Simulation summary

## unsupported (111) nanosheet comprising 3 cationic layers of orthorhombic Pca21-ZrO2, polar along c, both faces bare
r2SCAN on r2SCAN+rVV10 geometries results
remark: not checked against measurements; includes the effect of the field from its faces' net charge
slab energy in excess of the bulk crystal divided by the total area of both surfaces: 1.292 J/m^2
relative energy ΔE referenced to monoclinic P21/c bulk: 665.1 meV per cation

## unsupported (111) nanosheet comprising 5 cationic layers of orthorhombic Pca21-HfO2, polar axis [001], HCl-covered surfaces (1 HCl/45 Å² each)
one-shot HSE06 on r2SCAN+rVV10 orbitals and geometries results
remark: not checked against measurements; includes the effect of the field from its faces' net charge
slab energy in excess of the bulk crystal and free HCl at 0 K, divided by the total area of both surfaces: 0.738 J/m^2
formation energy relative to monoclinic P21/c bulk and gas-phase HCl at 0 K: 278.9 meV per cation
total-energy change on adsorption per HCl added to the pristine slab (negative if stabilizing): -1.733 eV